First-principles data

| Compound | Space group | Theory | Remark | Mixing energy relative to RuPtCuAl$_6$ and RuPtAgAl$_6$ in the P4mm structure [meV/atom] |
|---|---|---|---|---|
| Al$_{12}$AgCuPt$_2$Ru$_2$ | I4mm | BEEF-vdW | doubtful: it includes the strain energy of another functional's geometry | -1.858 |